Calculated properties

We ran r2SCAN on r2SCAN+rVV10 geometries on an O atom (in C12H9Co2O6; bonded to C; one of 3 alike) of reacted dicobalt hexacarbonyl tert-butylacetylene (split into C12H9Co2O6 (on N and Si) and H (on N)) on bare (0001)-oriented β-Si3N4 surface (coverage 0.67 per nm²) (remark: the surface is metastable, as it has a lower form; other products may be lower) and found that its atoms-in-molecules (AIM) charge on O in the ground state is -1.15 e and its spread of initial-state O 1s binding-energy shifts over like sites (maximum minus minimum) is 0.19 eV.
When a surface O atom (bonded to H and Hf, and to Ti of the adsorbate; donating an H bond to O; 0.1 Å below the adsorbate-free surface's top heavy atom) beside the adsorbed product of the step O-H* + Ti(OiPr)4 → O-Ti(OiPr)3* + iPrOH on hydroxyl-covered m-HfO2(-111) with terminal OH at 2.3/nm², bridging OH at 2.3/nm² and H2O at 2.3/nm² (coverage 0.76 per nm²) is calculated with r2SCAN on r2SCAN+rVV10 geometries (remark: the product may have lower forms), the atoms-in-molecules (AIM) charge on O in the ground state is -1.31 e and the final-state partial charge on O from Bader analysis, including the charge of the core hole is -0.83 e.
We ran DFT (r2SCAN) on Sc on Mg's site in MgO [Fm-3m] (charge +1, atom: O with 1 Sc at 2.10 Å and 5 Mg at 2.12 to 2.14 Å, 2.1 Å from the defect) and found that its QTAIM atomic charge of O in the ground state is -1.60 e and its Bader charge difference Δq of O (defective minus pristine crystal) is 0.07 e.
When a surface O atom (bonded to H and Ta, and to Hf of the adsorbate; level with the adsorbate-free surface's top heavy atom) beside the adsorbed product of the step O-H* + O-Hf(NMe2)3* → (O)2Hf(NMe2)2* + HNMe2 (earlier: Hf(NMe2)4 binds at O-H and loses NMe2 as HNMe2) on am-Ta2O5 with a surface OH concentration of 4.7 per nm² (coverage 0.79 per nm²) is calculated with r2SCAN on r2SCAN+rVV10 geometries (remark: one small patch, and a learned potential made the glass; the surface is metastable, as it has a lower form; the product may have lower forms), the atoms-in-molecules (AIM) charge on O in the ground state is -1.31 e and the final-state partial charge on O from Bader analysis, including the charge of the core hole is -0.80 e.
We ran r2SCAN on r2SCAN+rVV10 geometries on a surface O atom (bonded to H and 2 Zn; accepting an H bond from O; 0.1 Å above the adsorbate-free surface's top heavy atom) beside the adsorbed product of the step O-H* + Ta(NMe2)5 → O-Ta(NMe2)4* + HNMe2 on ZnO(0001) (wurtzite, hydroxylated, 5.6 bridging OH/nm²) (coverage 0.92 per nm²) (remark: the slab has an unscreened polarization field; the product may have lower forms) and found that its atoms-in-molecules (AIM) charge on O in the ground state is -1.27 e and its final-state partial charge on O from Bader analysis, including the charge of the core hole is -0.84 e.
When a surface O atom (bonded to H and 2 La, and to Al of the adsorbate; donating an H bond to O; 0.1 Å above the adsorbate-free surface's top heavy atom) beside the adsorbed product of the step O-AlMe2* + H2O → O-AlMe(OH)* + CH4 (earlier: AlMe3 monomer binds at O-H and loses Me as CH4) on La2O3(0001) (hexagonal, hydroxylated, 10.0 OH/nm²) (coverage 0.83 per nm²) is calculated with r2SCAN on r2SCAN+rVV10 geometries (remark: one of several forms of this termination; the surface is metastable, as it has a lower form; the product may have lower forms; a little less sure, as it converged slowly), the final-state partial charge on O from Bader analysis, including the charge of the core hole is -0.89 e.
When a Rh-on-Ti substitution in tetragonal strontium titanium trioxide [#140] (charge -1) is calculated with DFT (r2SCAN), the average Bader charge of 6 O atoms 2.0 Å from the defect center is -1.22 e, the average Bader charge of 8 Sr atoms 3.4 Å from the defect center is 1.62 e and the average Bader charge of 3 Ti atoms 3.9 Å from the defect center is 2.27 e.
When an additional O atom in a-Ti42C17N41 (in one cell, at the highest saddle of the easiest endless path, with nearby atoms Ti 1.80, N 2.20, Ti 2.22 Å away) is calculated with DFT (r2SCAN) (remark: a learned potential made the glass), the QTAIM charge on O is -1.12 e, the approx. partial volume V_O is 11.0 Å³ and the displacement of the most displaced host atom (N) is 0.80 Å.